Calculated properties

According to r²SCAN+rVV10, Ge2SeBr2 [Pmn21] has a calculated energy band gap of 1.0 eV.
According to r²SCAN, FeSeS [P213] has a formation enthalpy of -0.4 eV atom⁻¹.
According to r²SCAN, La3Pb [Pm-3m] has a calculated energy band gap of 0.0 eV.
At the r²SCAN, of the electrons alone, at long wavelengths level, strontium gallium tantalate [I4/m] shows an index of refraction of 2.042 and a refractive index anisotropy (Δn) of 0.009.
According to HSE06, Ba3Sc2O5Cl2 [I4/mmm] has a bandgap calculated with the HSE06 hybrid functional of 5.20 eV.
At the r²SCAN+rVV10 level, Sr4SbBr5 [Immm] shows a V/N of 36 Å³ per atom.
At the HSE06 level, LiBiSe2 [P3m1] shows a calculated energy band gap of 1.8 eV.
According to phonons alone in r²SCAN, at 300 K, K2PtC6Sb2 [P-3m1] has a mean free path of conduction electrons at 300 K with the r2SCAN meta-GGA of 12.5 nm.
According to PBEsol, Sr3TiNb2O10 [Cmcm] has a magnetic moment of 0.0 Bohr magnetons per atom.
According to an independent-particle absorption spectrum (r²SCAN+rVV10, shifted to HSE06's gap), ordered Ba0.2Sr0.8O [I4/mmm] has a double refraction for 589 nm light of 0.002, a n at 589 nm of 1.89 and a calculated energy of the absorption threshold above the fundamental gap of 0.62 eV.
At the r²SCAN level, TaIrSi [Pnma] shows a formation enthalpy of -0.9 eV atom⁻¹.
At the r²SCAN+rVV10 level, Sr2CaMgSn2 [P42/nmc] shows a magnetic moment of 0.0 Bohr magnetons per atom.